Within LAK on r2SCAN geometries, an O atom (bonded to 3 In and 1 Ga at 1.88 to 2.41 Å) in amorphous In-Ga-Zn-O (In:Ga:Zn = 4:1:1) (sample 1, generated by quenching, no defect introduced) (remark: such values missed their lab check; a learned potential made the glass) is found to have a ¹⁷O quadrupolar coupling constant C_Q of -3.29 MHz.